DFT results

formula  symmetry  functional  remark  mixing energy relative to Zr4Zn2O and Zr4Cd2O in the C2/m structure [meV atom⁻¹]
Zr8Zn3CdO2 (zirconium zinc cadmium oxide)  P1  r2SCAN+D3(BJ)-ATM  doubtful: it includes the strain energy of another functional's geometry  13.81